Computed values

Calculations on the reaction O-H* + HfI4 → O-HfI3* + HI at a full inhibitor layer of acetylacetone (enol) (bound by Hacac + OH* → C5H7O2* + H2O; 3.3 per nm²) on amorphous HfO2 film surface with an areal OH density of 6.7/nm² (cell footprint 1.19 nm², gas pressure set to 10 Pa) with transition-state theory on rev-vdW-DF2//r2SCAN+rVV10 (remark: not checked against measurements; a surface atom is drawn up, over an unknown barrier; one patch of a glass that a learned potential made; with estimated vibrations) yield an Arrhenius-form activation energy for release of the gaseous product from the surface at 250 °C of 0.37 eV and a log10 of the first-order rate constant for desorption of the gaseous product in s⁻¹ at 250 °C of 12.0.